* Mg7Mn5Fe5Ge6O32 (space group P-1): r2SCAN+U volume per atom 10.7 A^3/atom
* Hf3NiPt2 (space group Cmcm): r2SCAN meta-GGA volume per atom 17.8 A^3/atom
* tetragonal K3Sr5Ge4Ta4O24 (space group P4/mmm): r2SCAN meta-GGA volume per atom 12.0 A^3/atom
* trigonal Zr4In2C3 (space group P-3m1): r2SCAN+rVV10 volume per atom 16.7 A^3/atom